At the r2SCAN+rVV10 with PBEsol's Born charges and ε∞ level, perovskite SrHfO₃ with K substituting for 2 Sr and 1 missing O per 8 formula units (most stable configuration found, fully relaxed, Pm symmetry, pseudocubic a ≤ b ≤ c, clamped single-domain values at 0 K) (remark: this method missed its lab check) shows a lowest principal static permittivity of 23.9, a middle principal static permittivity of 24.9 and a highest principal static permittivity of 27.2.
At the DFT (LDA) level, a periodic (111) heterostructure of alternating B1-phase MgO and ZnO layers (alternating 2 and 2 cation layers, zero-stress cell, space group R3̄m, pseudocubic axes a ≤ b ≤ c, single domain, 0 K, constant strain) (remark: not checked against measurements; r2SCAN+rVV10 misses the rise in permittivity seen in real (Be,Mg)O films) shows a lowest principal static permittivity of 13.6, a middle principal static permittivity of 16.3 and a highest principal static permittivity of 16.3.
At the DFT-PBEsol level, KNbO₃ (perovskite) ((111) film at 0% biaxial strain, space group Cm, pseudocubic axes a ≤ b ≤ c, single domain at 0 K and fixed strain) (remark: the same calculation in r2SCAN+rVV10 missed its lab check; functionals give different space groups; the cell is polar, so this may be a frozen ferroelectric's response) shows a lowest principal static permittivity of 30.6, a middle principal static permittivity of 49.3 and a highest principal static permittivity of 59.3.
At the DFT-PBEsol level, a rutile TiO₂ supercell (16 formula units) with 1 Nd and 1 Ta substituting for Ti atoms (single-domain Cm phase, lowest-energy configuration sampled, clamped at its stress-free lattice, 0 K, parent rutile axes ordered a ≤ b) (remark: the same calculation in r2SCAN+rVV10 missed its lab check; the rutile cell is partly reconstructed; the rutile cell can't hold a distortion that may lower it; the cell is polar, so this may be a frozen ferroelectric's response; undoped rutile TiO2 comes out much too soft) shows a lowest principal static permittivity of 122, a middle principal static permittivity of 184 and a highest principal static permittivity of 270.
According to DFT (LDA), a rutile TiO₂ supercell (16 formula units) with 1 In and 1 V substituting for Ti atoms (single-domain Cm phase, lowest-energy configuration sampled, clamped at its stress-free lattice, 0 K, parent rutile axes ordered a ≤ b) (remark: the same calculation in r2SCAN+rVV10 missed its lab check; the cell is polar, so this may be a frozen ferroelectric's response; undoped rutile TiO2 comes out much too soft) has a lowest principal static permittivity of 124, a middle principal static permittivity of 131 and a highest principal static permittivity of 208.
According to DFT (LDA), perovskite BaTiO3 with 4 La for Ba and 4 Ga for Ti in 8 formula units (one quasi-random cell, stress-free, space group Cc, pseudocubic axes a ≤ b ≤ c, single domain at 0 K and fixed strain) (remark: the same calculation in r2SCAN+rVV10 missed its lab check) has a lowest principal static permittivity of 56.8, a middle principal static permittivity of 60.9 and a highest principal static permittivity of 71.2.
At the DFT (LDA) level, the Ruddlesden-Popper form of Ba₄Ti₃O₁₀ ((001) film at 0% biaxial strain, space group Fmm2, the ideal Ruddlesden-Popper cell's axes a ≤ b, single domain at 0 K and fixed strain) (remark: the same calculation in r2SCAN+rVV10 missed its lab check; the cell is polar, so this may be a frozen ferroelectric's response) shows a lowest principal static permittivity of 37.1, a middle principal static permittivity of 100 and a highest principal static permittivity of 159.